{"formula": "Al₆P₂AsSb₃", "sg": "P3m1", "case": "(112̄0) in-plane biaxial strain of +1.5%", "xc": "r²SCAN+D3(BJ)", "calculated direct gap E_g,dir [eV]": 0.582}
{"formula": "AcScWO₆ (actinium scandium tungsten oxide)", "sg": "P312", "xc": "DFT-HSE06", "calculated direct gap E_g,dir [eV]": 4.817}